Computed values

* hydrogenated amorphous silicon carbonitride (SiCN:H) with 39% H (modelled as Si36N22C28H54), reaction Si-C + NH3 → Si-NH2 + H-C of one molecule with one Si-C bond, at one 1.89 Å bond picked for a low product, with the attacked Si bonded to 1 H, 1 N and 2 C, and the leaving C to 1 H and 3 Si at angles of 90°, 110° and 146° to the bond: PBE0-D3(BJ) on r2SCAN+rVV10 geometries (remark: barely checked against measurements; the glass is a bond-switching model; probably about 0.2 eV too low, to judge by coupled cluster on molecules) TS energy (relative to the isolated molecule and bare glass) 1.48 eV, barrier height from the molecule's lowest-energy configuration adjacent to the bond 1.93 eV